DFT results

- bilayer of GaSe-type GaInS2 (S-In-Ga-S from the bottom) on ZrS2 in AbC AbbA stacking, stacking listed bottom to top, anions in uppercase, layers strained to a common in-plane lattice constant: rev-vdW-DF2 (remark: not checked against measurements) interlayer gap Δz between the interfacial atomic planes 2.935 Å, electrostatic potential difference (vacuum above minus vacuum below) 378.4 mV, interlayer shear mode of rigid layers 18.1 1/cm, layer-breathing mode (LBM) frequency for rigid layers 34.4 1/cm
- amorphous In-Ga-Zn oxide (In:Ga:Zn = 2:1:2), Zn atom (bonded to 4 O; 3.98 Å from the defect) at an O vacancy holding one H (charge +1; as H on metal; the missing O was bonded to 2 In and 1 Ga; nearest metals In at 2.0 Å, Ga at 2.0 Å, In at 2.1 Å, Ga at 3.2 Å and Zn at 3.6 Å): HSE06 on r2SCAN geometries (remark: such values missed their lab check; a learned potential made the glass; includes a lasting rearrangement of the glass) ⁶⁷Zn C_Q 28.7 MHz
- ferroelectric orthorhombic hafnia, lanthanum–zirconium defect pair (LaHf–ZrHf), charge 0, spin 1/2, about C1 symmetry, nucleus: Hf with 7 O at 2.01 to 2.32 Å, 2.09 Å from the atom with the most spin: r2SCAN on HSE06 geometries (remark: a lower, rearranged state exists; the electron may be partly the host's own) net spin within the atom's Voronoi cell -0.010 electrons
- a (100) superlattice of anatase TiO2 and SnO2, 3 and 1 cation planes in turn, stress-free, space group Pmma: HSE06 on r2SCAN+rVV10 geometries (remark: not checked against measurements) theoretical VBM–CBM gap 3.79 eV